B1 Ba2 Pd6 Si1 in R3̄m by r²SCAN -> resistivity times mean free path along worst axis 39.9 ×10⁻¹⁶ Ω m²
Ag1 Bi2 In8 in C2/m by r²SCAN -> resistivity times mean free path along worst axis 16.8 ×10⁻¹⁶ Ω m²
Co1 Ir3 in Pmm2 by r²SCAN -> resistivity times mean free path along worst axis 8.82 ×10⁻¹⁶ Ω m², spin polarisation of current -5 %
Al1 Ga1 Pt2 Zn4 in P6̄m2 by r²SCAN -> resistivity times mean free path along worst axis 24.9 ×10⁻¹⁶ Ω m²
Ba3Sc2Cr2As2O5 in I4/mmm by r²SCAN -> resistivity times mean free path along worst axis 419 ×10⁻¹⁶ Ω m²
Ga2 Sr3 Zn2 in C2/m by r²SCAN -> resistivity times mean free path along worst axis 50.6 ×10⁻¹⁶ Ω m²
ZrTi2Pd4As4 in Pm by r²SCAN -> resistivity times mean free path along worst axis 148 ×10⁻¹⁶ Ω m²
Al2 Rh5 Si1 in Pbam by r²SCAN -> resistivity times mean free path along worst axis 33.9 ×10⁻¹⁶ Ω m²